When a neutral zinc interstitial in Ba3Pt4Zn7 (space group P-1, triclinic) (28-atom supercell, elemental reference states) is calculated with r2SCAN+D3(BJ), the E_form is 0.52 eV. We ran vdW-DF3-opt1 on SrMgZnGa2 (space group I-4m2) and found that its calculated band gap E_g is 0.00 eV. We ran r²SCAN on the (001) surface of LiUN2 (space group I41/amd) (5.5 Å film) and found that its valence band maximum below the vacuum level is 2.07 eV. When indium replacing magnesium (20-fold site) in MgNi3 (space group C2/m, monoclinic) (1 out of 9) is calculated with r²SCAN, the ΔE_sub is 0.35 eV. We ran GGA-PBEsol on SrAu3Sn2 (space group C2/m, monoclinic) and found that its Debye temperature (elastic) is 153.9 K. We ran GGA-PBEsol on the (11-20) HfNb2WN4 surface (space group P-6m2, hexagonal) (d_slab = 7.4 Å) and found that its γ_surf is 2.37 J m-2. We ran r²SCAN on Cs2NaYCl6 (space group Fm-3m) and found that its longitudinal sound velocity v_l (polycrystalline) is 3.531 km/s, its S-wave velocity of the polycrystalline material is 2.019 km/s and its Debye temperature (elastic) is 212.8 K. When PbCl2 (space group Fm-3m) is calculated with r2SCAN+rVV10, the a is 6.961 Å. When bismuth replacing copper in orthorhombic copper germanate (1 out of 6) is calculated with SCAN+rVV10 (remark: not the ground state), the net spin magnetic moment per cell is 4 μ_B and the maximum local spin moment is 0.664 μ_B. When Zn substituting for Al in TiCu3Al2 (space group P63/mmc) (1 in 12) is calculated with r²SCAN, the ΔE_sub is 0.55 eV. When Nb5Mo4 (space group I4/mmm, tetragonal) is calculated with SevenNet-l3i5 (machine-learned potential) (remark: without LO-TO splitting), the top zone-centre optical mode is 203 cm-1. We ran GGA-PBEsol on phosphorus replacing sulfur (next to 1 Ga, 1 Mg and 2 Sc) in MgScGaS4 (space group Imma, orthorhombic) (1 out of 16) (remark: doubtful: the moment doesn't fit the electron count, so bands are partly filled on this k-mesh) and found that its calculated ε(lowest unoccupied) − ε(highest occupied) is 0.000 eV. We ran N12-SX on magnesium pyrosulfate (MgS2O7) (space group P-1, triclinic) and found that its calculated max. energy gap near E_F is 8.229 eV and its calculated ε(lowest unoccupied) − ε(highest occupied) is 8.229 eV. When a neutral magnesium interstitial in MgPb2SnTe4 (space group P2/m, monoclinic) (32-atom supercell, elemental reference states) is calculated with PET-MAD-S 1.6 (machine-learned potential), the E_form is 0.44 eV. We ran r²SCAN on Cu substituting for Nb in C15 NbCr2 (space group Fd-3m) (1 in 8) and found that its ΔE_sub is 1.23 eV. We ran r²SCAN on Hf3Zr2C2N3 (space group I4mm, tetragonal) and found that its electronic density of states near the Fermi level (within about 0.2 eV) is 0.236 states/eV per atom. When thallium replacing lead in galena (lead sulfide) (1 out of 16) is calculated with r²SCAN, the optical reflectance for 589 nm light is 41.06 %, the real part of the complex refractive index at 589 nm is 4.464, the extinction coefficient κ (λ = 589 nm) is 0.664, the real part of the complex refractive index at 193 nm is 0.875 and the extinction coefficient κ (λ = 193 nm) is 1.654. We ran HSE12s on a neutral Cu interstitial in H4CoO2Br2 (space group C2/m) (27-atom cell) and found that its calculated ε(lowest unoccupied) − ε(highest occupied) is 2.252 eV, its net spin magnetic moment per cell is 8 μ_B and its maximum local spin moment is 2.694 μ_B. When Mn substituting for Fe in RbFe2Te3 (space group C2221) (1 in 8) is calculated with HSE (remark: doubtful: it includes the strain energy of another functional's geometry), the ΔE_sub is -1.18 eV. We ran DFT-LDA on the (11-20) NbV2C2 surface (space group R-3m, rhombohedral) (d_slab = 7.5 Å) and found that its electronic density of states near the Fermi level (within about 0.2 eV) is 0.669 states/eV per atom, its spin polarization near the Fermi level is 3.83 % and its maximum local spin moment is 0.480 μ_B. We ran HISS on Sc4CNSe2 (space group P2/m, monoclinic) and found that its electronic density of states near the Fermi level (within about 0.4 eV) is 0.230 states/eV per atom. When the (11-20) surface of Ba2YS3 (space group P-3m1) (12.5 Å film) is calculated with GGA-PBEsol, the γ_surf is 0.79 J m-2. We ran PBEsol+DMFT on Y3Co2Ni (space group P4/mmm, tetragonal) and found that its largest persistent d-electron local moment in the paramagnet is 0.530 μ_B, its maximum instantaneous local moment of a d shell is 1.505 μ_B and its quasiparticle mass enhancement is 1.906. When the (100) surface of Al5P2Sb3 (space group Imm2) (8.3 Å film) is calculated with DFT-LDA, the CBM depth below vacuum is 4.19 eV. We ran HSE on the (11-20) RaSb2O6 surface (space group P-31m, trigonal) (d_slab = 8.0 Å) and found that its calculated band gap E_g is 3.95 eV. When the (100) SrPdAl3 surface (space group I4mm, tetragonal) (d_slab = 10.8 Å) is calculated with optB86b-vdW (remark: doubtful), the electronic density of states near the Fermi level (within about 0.2 eV) is 0.551 states/eV per atom. We ran HSE on Pb5STeSe3 (space group Imm2, orthorhombic) and found that its D_calc is 7.964 g/cc, its mean NN distance is 3.034 Å, its a is 4.376 Å, its cell length b is 6.219 Å, its cell length c is 21.95 Å and its average distance d_avg from Se to the 6 nearest atoms is 3.099 Å. We ran MACE-MPA-0 (machine-learned potential) on a neutral oxygen-site vacancy (next to 2 Nb) in K3TiNb2O9 (space group P-3m1, trigonal) (30-atom supercell, elemental reference states) and found that its E_form is 0.52 eV. We ran r2SCAN+rVV10 on a neutral antimony-site vacancy in Ba2AuSb (space group Fm-3m, cubic) (cell size N_atoms = 32) (remark: doubtful) and found that its net spin magnetic moment per cell is 0.236 μ_B and its maximum local spin moment is 0.015 μ_B. When tungsten replacing titanium in L21 TiCo2Al (dopant: W, 25%) is calculated with MS-PBEl, the electronic density of states near the Fermi level (within about 0.4 eV) is 0.318 states/eV per atom, the spin polarization near the Fermi level is 95.13 %, the net spin magnetic moment per cell is 6 μ_B and the maximum local spin moment is 0.970 μ_B. When boron replacing carbon in KC (space group I41/acd, tetragonal) (1 out of 16) is calculated with GGA-PBEsol, the ΔE_sub is 2.26 eV. When Hf3Cu (space group P4/mmm, tetragonal) is calculated with r²SCAN, the a is 3.149 Å and the cell length c is 7.844 Å.